Calculations on the (010) surface of PdS2 (palladium disulfide) (Pbca, No. 61) (5.6 Å film) with PET-OMAD-S (machine-learned potential) yield a surface formation energy of 0.5 J/m^2. Calculations on the (0001) surface of rhombohedral elemental antimony (3.7 Å film) with PBE+D3(BJ) yield a surface formation energy of 0.4 J/m^2. With SevenNet-l3i5 (machine-learned potential), we obtain for the (110) surface of Ga2Al2PN3 (Fmm2) (7.2 Å film) a surface formation energy of 1.4 J/m^2. Calculations on the (010) surface of H-LaBO3 (P21/m) (5.1 Å film) with r²SCAN (remark: doubtful: it includes the strain energy of another functional's geometry) yield a surface formation energy of 1.1 J/m^2. Calculations on the (100) surface of C54 TiSi2 (Fddd) (4.8 Å film) with PET-OMat-S (machine-learned potential) yield a surface formation energy of 1.9 J/m^2. With PET-OMAD-S (machine-learned potential), we obtain for the (100) surface of Ga2AlPAs2 (I-4m2, No. 119) (4.0 Å film) a surface formation energy of 0.6 J/m^2. With PET-OMat-S (machine-learned potential), we obtain for the (10-10) surface of NiCu2Al3 (P-3m1, No. 164) (14.3 Å film) a surface formation energy of 1.3 J/m^2. Calculations on the (010) surface of TiMoAl6 (C2/m, No. 12) (3.8 Å film) with rev-vdW-DF2 (remark: doubtful: it includes the strain energy of another functional's geometry) yield a surface formation energy of 2.0 J/m^2. Calculations on the (100) surface of Pd4S (tetrapalladium sulfide) (P-421c, No. 114) (10.2 Å film) with GGA-PBEsol yield a surface formation energy of 1.7 J/m^2. Calculations on the (11-20) surface of ZnSiN2 (zinc silicon nitride) (R3m, No. 160) (9.1 Å film) with SevenNet-l3i5+D3(BJ) (machine-learned potential) yield a surface formation energy of 1.5 J/m^2. With MACE-MPA-0 (machine-learned potential), we obtain for the (110) surface of Mn2V2O7 (manganese(II) pyrovanadate) (C2/m, No. 12) (5.0 Å film) a surface formation energy of 0.5 J/m^2. Calculations on the (100) surface of Cu2Sb (dicopper antimonide) (P4/nmm, No. 129) (9.9 Å film) with PET-MAD-S 1.6 (machine-learned potential) yield a surface formation energy of 0.9 J/m^2. Calculations on the (11-20) surface of GaAlAs2 (P3m1) (4.0 Å film) with PBE+D4 (remark: doubtful: it includes the strain energy of another functional's geometry) yield a surface formation energy of 0.7 J/m^2. With PET-OMAD-S (machine-learned potential), we obtain for the (100) surface of WMoC2 (Imm2, No. 44) (8.8 Å film) a surface formation energy of 3.8 J/m^2. Calculations on the (11-20) surface of K2ClBr (R-3m) (9.0 Å film) with MACE-MPA-0+D3(BJ) (machine-learned potential) yield a surface formation energy of 0.4 J/m^2. Calculations on the (010) surface of Fe2Co2PtNi (Amm2, No. 38) (7.3 Å film) with r²SCAN (remark: doubtful: it includes the strain energy of another functional's geometry) yield a surface formation energy of 2.4 J/m^2. With PET-OMat-S (machine-learned potential), we obtain for the (11-20) surface of PbSnSTe (R3m, No. 160) (4.3 Å film) a surface formation energy of 0.1 J/m^2. Calculations on the (001) surface of Co2Ni3 (Immm, No. 71) (12.2 Å film) with MEAM (force field) yield a surface formation energy of 2.0 J/m^2. Calculations on the (010) surface of Bi3Sb (Cm, No. 8) (6.8 Å film) with PET-OMAD-S (machine-learned potential) yield a surface formation energy of 0.5 J/m^2. With GGA-PBEsol, we obtain for the (100) surface of Sr2HfSnO6 (I4/m, No. 87) (11.4 Å film) a surface formation energy of 1.3 J/m^2. With GGA-PBE, we obtain for the (11-20) surface of Pb3C2Ge (P3m1, No. 156) (6.0 Å film) a surface formation energy of -0.2 J/m^2. With GGA-PBEsol, we obtain for the (101) surface of tetragonal molybdenum digermanide (15.5 Å film) (remark: doubtful: it includes the strain energy of another functional's geometry) a surface formation energy of 1.8 J/m^2. Calculations on the (101) surface of Na2Au (I4/mcm, No. 140) (11.2 Å film) with DFT-LDA (remark: doubtful: it includes the strain energy of another functional's geometry) yield a surface formation energy of 0.5 J/m^2. Calculations on the (100) surface of ε-Cu3Sn (Pmmn, No. 59) (8.5 Å film) with DFT-LDA (remark: doubtful: it includes the strain energy of another functional's geometry) yield a surface formation energy of 1.3 J/m^2. With PET-OMat-S (machine-learned potential), we obtain for the (11-20) surface of HfMoN2 (P-6m2, No. 187) (4.5 Å film) a surface formation energy of 1.2 J/m^2. With MACE-MPA-0 (machine-learned potential), we obtain for the (010) surface of BiSeI (bismuth selenide iodide) (Pnma, No. 62) (6.3 Å film) a surface formation energy of 0.3 J/m^2. Calculations on the (111) surface of Rh (Fm-3m) (10.9 Å film) with r²SCAN (remark: doubtful: it includes the strain energy of another functional's geometry) yield a surface formation energy of 2.2 J/m^2. With GGA-PBEsol, we obtain for the (110) surface of Cs2NaScI6 (Fm-3m, No. 225) (12.6 Å film) a surface formation energy of 0.1 J/m^2. Calculations on the (010) surface of TaVO5 (P21/m, No. 11) (7.4 Å film) with r²SCAN yield a surface formation energy of 0.6 J/m^2. Calculations on the (001) surface of α-tungsten silicide (11.7 Å film) with GGA-PBE (remark: doubtful: it includes the strain energy of another functional's geometry) yield a surface formation energy of 2.5 J/m^2. Calculations on the (010) surface of orthorhombic NiGe (Pnma) (3.5 Å film) with GGA-PBE yield a surface formation energy of 1.2 J/m^2. With GGA-PBEsol, we obtain for the (110) surface of Hf2CN (P4/mmm, No. 123) (9.1 Å film) a surface formation energy of 1.8 J/m^2.